First-principles data

a collision-limit estimate on ωB97M(2)//PBE0-D3(BJ) gives the gas-phase reaction SiCl2(C2H4) → SiCl2 + C2H4 (remark: not checked against measurements) a log10 of an upper bound on the high-pressure rate constant in s⁻¹ (200 °C) of 8.1, a log10 of an upper bound on the high-pressure rate constant in s⁻¹ (300 °C) of 9.9 and a log10 of an upper bound on the high-pressure rate constant in s⁻¹ (400 °C) of 11.1.
r2SCAN+rVV10 gives the reaction O-[C3H9Si]* + Ru(EtCp)2 → O-Ru(EtCp)* + [C3H9Si]EtCp (Ru(EtCp)2 = bis(ethylcyclopentadienyl)ruthenium) at a full inhibitor layer of (dimethylamino)trimethylsilane (bound by SiMe3(NMe2) + H* → SiC3H9* + C2H7N; 2.5 per nm²) on amorphous HfO2 film surface with an areal OH density of 6.7/nm² (1.19 nm² cell) (remark: not checked against measurements; from a constrained structure, not a true saddle; one patch of a glass that a learned potential made) a transition-state energy (relative to the separated reactants) of 4.14 eV and an activation barrier (from the adsorbed state) of 5.03 eV.
HSE06 predicts that an O vacancy near the interface of Al2O3 on 4H-SiC(0001) (4.8 Å into the amorphous Al2O3 from interface 1, the Si face, (0001), of 4H-SiC against Al2O3, at a site bonded to 4 Al) (remark: one site in one model; a lower structure may be missing; this method missed its lab check) has an effective correlation energy U (charge +1) of -0.41 eV.
a collision-limit estimate on ωB97M(2)//PBE0-D3(BJ) gives the gas-phase reaction [GaH]2 → 2 GaH (remark: not checked against measurements) a log10 of an upper bound on the high-pressure rate constant in s⁻¹ (200 °C) of 3.5, a log10 of an upper bound on the high-pressure rate constant in s⁻¹ (300 °C) of 5.6 and a log10 of an upper bound on the high-pressure rate constant in s⁻¹ (400 °C) of 7.1.
RPBE + harmonic transition-state theory on rescaled rev-vdW-DF2 geometries and vibrations predicts that H diffusion into the Si-terminated C54-TiSi2(111) surface (axes a < b < c, the most weakly bound atom of an adsorbed layer of 10.3 H atoms/nm² (7 per cell), with the others left on the surface, from its most stable site on the surface to that up to 2.15 Å deep, no tunneling) (remark: not checked against measurements; the clean surface is partly reconstructed; the shallow and deep sites lie at nearly one depth; the layer reconstructs the surface, and other reconstructions may be lower) has a log10 of the rate constant in s⁻¹ (200 °C) of 1.7, a log10 of the rate constant in s⁻¹ (300 °C) of 3.7 and a log10 of the rate constant in s⁻¹ (400 °C) of 5.1.
r2SCAN+rVV10 predicts that GaMe3 adsorbed on bare Si(100), with buckled dimers (p(2×2)) (coverage 0.85 per nm², intact) (remark: at best metastable, as a reacted form is lower in r2SCAN+rVV10) has a net Bader charge on the adsorbate of -0.19 e and a vacuum level shift on adsorption of 0.35 eV.
harmonic transition-state theory on r2SCAN+rVV10//rev-vdW-DF2 gives the reaction Pt(PF3)3* → Pt(PF3)2* + PF3* on Si-terminated PtSi(011) (axes b < a < c) (remark: the same calculation in rev-vdW-DF2 missed its lab check on barriers) a log10 of the forward rate constant in s⁻¹ (200 °C) of 8.4, a log10 of the forward rate constant in s⁻¹ (300 °C) of 9.3, a log10 of the forward rate constant in s⁻¹ (400 °C) of 9.9 and a log10 of the backward rate constant in s⁻¹ (300 °C, per site at unit coverages) of 5.3.
LC-ωPBE-D3(BJ)/SMD//B3LYP-D4 predicts that the wet-etch step in which aqueous NH2OH, reacting through its O, breaks the Ti-O bond of Ti(OH)3-OTi(OH)3 (cluster model for TiO2) (3 further explicit waters, etchant at 1 mol/L, direct path with no adduct) (remark: this method missed its lab check; the change with temperature is unreliable; rough, as its top isn't a saddle; a lower path may exist; the metal has fewer neighbors than in many solids, so may react far more easily than its film; the metal may hold too few waters; ωB97M-V's barriers on metals are below measured ones; forms with a further bridge, which can be much lower, were left out) has a log10 of the Eyring rate per bond in s⁻¹ (80 °C, 1 mol/L of etchant) of 6.1.
r2SCAN+rVV10 predicts that C2H4 adsorbed on α-cristobalite SiO2(101) with 4.9 Si-CH3 per nm² (coverage 0.61 per nm², intact) (remark: not checked against measurements) has an adsorption energy (negative if bound) of -0.20 eV.
r2SCAN ΔSCF predicts that an O atom (of a hydroxyl; neighbours Zn at 2.01 Å (which has 6 O), In at 2.18 Å (5 O), In at 2.36 Å (6 O); H at 0.967 Å; 0.97 Å from the defect) at interstitial H (charge +1; as a hydroxyl; nearest metals Zn at 2.4 Å, In at 2.5 Å, Ga at 2.6 Å, Ga at 2.9 Å and In at 2.9 Å) in In-Ga-Zn oxide (amorphous, 3:1:2 metal atomic ratio) (remark: a learned potential made the glass; includes a lasting rearrangement of the glass; without the cell's charged background, about 0.2 eV higher per unit of positive charge) has a core-level O 1s binding-energy shift (relative to its element's mean in the defect-free film) of 1.62 eV.
ωB97M-V/SMD//B3LYP-D4 gives the second transition state in the aqueous cleavage of the Si-O bond of Si(OSiH3)2(CH3)-OSiH3 (a cluster model of a low-k organosilicate) by water (helped by NH3) (3 further explicit waters, etchant at 1 mol/L, associative path; at this point: Si-O breaks) a Si-O Wiberg bond order (bond to the leaving group) of 0.22, an intrinsic atomic orbital charge on the central Si of 1.77 e and an intrinsic atomic orbital charge on the leaving O of -1.02 e.
optB88-vdW//rev-vdW-DF2 predicts that the formation of 2 CCC* from open-chain C6* on the Mo(110) slab (chain-C6: a chain of bare carbon atoms) (remark: not checked against measurements) has a reaction energy (each species adsorbed separately) of -0.18 eV.
HSE06 predicts that vanadium at the silicon position in sinoite (disilicon dinitride oxide) (with the pure elements as reservoirs) (remark: a hybrid suits this metal reservoir poorly; not checked against measurements) has a formation energy with Fermi level in mid gap of 1.40 eV, a most stable charge with Fermi level in mid gap of 0.00 e, a formation energy with Fermi level at valence band top (charge +1) of -0.22 eV, a formation energy with Fermi level at valence band top (charge 0) of 1.40 eV, a formation energy with Fermi level at valence band top (charge -1) of 4.71 eV and a formation energy with Fermi level at valence band top (charge -2) of 10.99 eV.
r2SCAN+rVV10 predicts that one N2 molecule in amorphous HfSiO4 network (at one cell's lowest site, centred 2.59 Å from the nearest atom of the undisturbed glass, closest contact N to O 2.65 Å) (remark: not checked against measurements; a learned potential made the glass) has a solution energy (from the free gas, negative if bound) of -0.03 eV and a zero-point correction to the solution energy of 0.05 eV.
rev-vdW-DF2 predicts that an R-type MoSe2 homobilayer with AbA AbA stacking (sites lettered from the bottom, anions in capitals) (remark: not checked against measurements; sensitive to the choice of valence shells) has an energy relative to AbA BcB stacking of 76.37 meV per unit cell and an interlayer spacing between the facing atomic planes of 3.791 Å.
r2SCAN+rVV10 with PBEsol's Born charges and ε∞ gives rutile TiO2–HfO2 with (100) superlattice ordering (3 and 3 cation planes in turn, stress-free, space group P2, the ideal rutile cell's axes, single domain at 0 K and fixed strain) (remark: this method missed its lab check; the cell is polar, so this may be a frozen ferroelectric's response; undoped rutile TiO2 comes out much too soft) a permittivity between fields of ±1 MV/cm (normal to the layers) of 36.5, a polarization induced by 1 MV/cm (normal to the layers) of 3.14 μC/cm² and an energy density stored at 1 MV/cm (normal to the layers) of 1.57 J/cm³.
r2SCAN+rVV10//rev-vdW-DF2 predicts that the reaction CH3* → CH2* + H* on Al/Ni-terminated NiAl(110) precovered with 5.3 CH3 per nm² (0.94 nm² cell) (remark: not checked against measurements) has a reaction energy (each species adsorbed separately) of 0.28 eV.
r²SCAN gives an unsupported 1.1-nm-thick nanosheet with (11-20) faces, made of osmium (P6_3/mmc) (8 atomic layers) (remark: not checked against measurements; the relaxation wasn't fully converged; magnetic here, unlike the bulk, perhaps spuriously) an excess energy over the bulk crystal (0 K) of 0.702 eV/atom and an excess energy per nominal surface area (0 K) of 4.39 J/m².
LAK on r2SCAN geometries predicts that an O atom (bonded to 3 Zn; 2.98 Å from the defect) at an O vacancy (charge 0; the missing O was bonded to 1 In, 1 Ga and 1 Zn; nearest metals Ga at 1.5 Å, Zn at 1.7 Å, In at 2.3 Å, Zn at 3.0 Å and Zn at 3.2 Å) in low-density a-InGaZnO4 (ρ = 5.24 g/cm³) (remark: such values missed their lab check; a learned potential made the glass; the structure isn't a minimum in HSE06; the sign means little, as η is near 1) has a quadrupole coupling C_Q of ¹⁷O of 2.87 MHz.
HSE06 on r2SCAN geometries predicts that 1/6[11-2](111) slip in gallium antimonide (F-43m) (in the glide set, under 3% tensile strain along the plane's normal, counting the work against that constant stress) (remark: not checked against measurements; the cell has little or no gap) has a unstable stacking fault energy (relaxed only along the normal) of 1036 mJ/m² and a fault energy after the whole slip (relaxed only along the normal) of 43.4 mJ/m².
r2SCAN+rVV10 gives zinc blende GaN with Be on 16.7% of the cation sites and Sn on 16.7% of the cation sites (stress-free, one quasi-random Ga32Be8Sn8N48 cell) a mean Bader charge of Ga of 1.64 e, a mean Bader charge of Sn of 2.01 e, a mean Bader charge of Be of 1.73 e and a mean Bader charge of N of -1.71 e.
rev-vdW-DF2 predicts that TiI4 on the bare cobalt (0001) surface (coverage 1.19 per nm², intact) (remark: partly dissociated, with a bond stretched by over 18%) has a shortest bond from adsorbate Ti to surface Co of 2.07 Å.
r²SCAN predicts that the bcc Mo(110) / Al-terminated Cmmm Al2Ti(001) junction (listed from the bottom up, matched at 14:4 surface cells, strained by up to 2.4%, each crystal's close-packed rows turned from the last one's by 5°) (remark: an idealized interface) has a net Bader charge per area of the lower Mo of -4.6 e/nm² and a net Bader charge per area of the upper Al2Ti of 4.6 e/nm².
harmonic transition-state theory on RPBE//rev-vdW-DF2 gives the reaction MoO(OH)Cl* → MoO(OH)* + Cl* on Mo/N-terminated β-Mo2N(001) a log10 of the forward rate constant in s⁻¹ (200 °C) of 11.1, a log10 of the forward rate constant in s⁻¹ (300 °C) of 11.3, a log10 of the forward rate constant in s⁻¹ (400 °C) of 11.5 and a log10 of the backward rate constant in s⁻¹ (300 °C, per site at unit coverages) of 9.1.
r2SCAN ΔSCF on r2SCAN+rVV10 geometries gives an N atom (in NH3; bonded to 3 H, and to Ru of the surface) of reacted NH2 (turned into NH3 (with H from the slab, on Ru)) on Ru(0001), with a full layer of H in fcc hollows (coverage 0.99 per nm²) (remark: other products may be lower) a core-level N 1s binding energy (from the Fermi level, calibrated to one measured line) of 399.97 eV.
r²SCAN predicts that N on O's site in amorphous Ga-Zn oxide (Ga:Zn = 1:5) (at an O site originally bonded to Ga at 1.82 Å, Ga at 1.84 Å, Zn at 1.98 Å) (remark: a learned potential made the glass; not checked against measurements, and a related check on crystals missed; a single hole may be bound too weakly; one site in one model; the holes would rather be in the valence band) has a transition level below conduction band (+1/0) of 2.17 eV and a transition level above valence band (+1/0) of -0.84 eV.
LDA predicts that Lu/Ta co-substituted ZrO2 (monoclinic, P21/c) with cation fractions of 12.5% and 12.5%, respectively (stress-free, one quasi-random Zr24Lu4Ta4O64 cell) (remark: not checked against measurements) has a shortest edge of the pseudocubic cell of 5.077 Å, a middle edge of the pseudocubic cell of 5.182 Å and a longest edge of the pseudocubic cell of 5.226 Å.
RPBE//r2SCAN+rVV10 gives the reaction OH(surface) + 1/2 Cl2(g) → Cl(surface) + 1/2 O2(g) + 1/2 H2(g) on hydroxylated rutile SnO2(110), with 4.7 terminal OH and 4.7 bridging OH per nm², after replacing 4.7 OH per nm² by Cl (1.29 nm² cell) (remark: not checked against measurements; sensitive to the slab's thickness) a mean reaction energy (from zero up to this coverage) of 1.26 eV.
transition-state theory on ωB97M-V//r2SCAN+rVV10 predicts that the reaction O-AlMe2* + H2O → O-AlMe(OH)* + CH4 (co-reactant's ligand exchange; following O-H* + AlMe3 → O-AlMe2* + CH4; the grafted Al is bonded to one O and one OH of the surface) on hydroxyl-terminated α-Al2O3(0001), 15.3 bridging OH per nm² (1.37 nm² cell) (remark: r2SCAN+rVV10 missed its lab check on barriers) has a log10 of the rate constant of crossing the barrier in s⁻¹ (from the adsorbed state, 300 °C) of 6.8 and a log10 of the rate constant of crossing the barrier in s⁻¹ (from the adsorbed state, 400 °C) of 7.5.
transition-state theory on HSE06-D3(BJ)//r2SCAN+rVV10 with a CCSD(T) cluster correction gives the reaction SiHCl3(g) → SiHCl2* + Cl* (dissociative adsorption; SiHCl2 goes to the Ge atom and Cl to the Si atom) at two bonded surface atoms (bare Si and bare Ge) on otherwise H-covered Si(110) (1.25 nm² cell) (remark: r2SCAN+rVV10 missed its lab check on barriers) a log10 of the rate of crossing the barrier in s⁻¹ (from the gas at 1 Torr, per free site, 400 °C) of 0.7, a log10 of the rate of crossing the barrier in s⁻¹ (from the gas at 1 Torr, per free site, 600 °C) of 0.8, a log10 of the rate of crossing the barrier in s⁻¹ (from the gas at 1 Torr, per free site, 800 °C) of 0.9, a log10 of the rate of crossing the barrier in s⁻¹ (from the gas at 1 Torr, per free site, 1000 °C) of 1.0, a log10 of the rate constant of crossing the barrier in s⁻¹ (from the adsorbed state, 400 °C) of 8.9 and a log10 of the rate constant of crossing the barrier in s⁻¹ (from the adsorbed state, 600 °C) of 9.5.
rev-vdW-DF2 on r2SCAN+rVV10 geometries gives one Pd atom on free-standing monolayer 1H-MoSe2 with two neighbouring empty Se columns (remark: not checked against measurements; leaving the opening costs more) a barrier to pass through the sheet from where it lands of 0.21 eV.
ωB97M-V//ωB97X-D3(BJ) gives the gas-phase dissociative ionization e⁻ + La(CF3)2 → La(CF3)⁺ (rearranged) + CF3 + 2 e⁻ (remark: not checked against measurements; the neutral has a lower form) a thermochemical threshold energy at 0 K of 7.18 eV.